r2SCAN gives NaSr3NbO6 in R-3c a magnitude of e²qQ/h at the Sr site of 40.9 MHz, a highest ν_NQR(Sr) of 6.82 MHz, a V_zz(Nb) of 0.78 ×10²¹ V/m², a η_Q(Nb) of 0.00, a magnitude of e²qQ/h at the Nb site of 6.07 MHz and a highest ν_NQR(Nb) of 1.01 MHz. r2SCAN shifted to the HSE06 gap predicts that Sc6CrO12 in R-3 has a long-wavelength limit of the optical refractive index n_∞ of 2.59, a high-frequency dielectric constant ε_∞ of 6.69, an index of refraction n for 589 nm light of 3.83, a Δn(λ → ∞) of 0.012, a Δn(589 nm) of 0.176 and an absorption threshold for vertical transitions at α = 1 μm⁻¹ of 1.99 eV.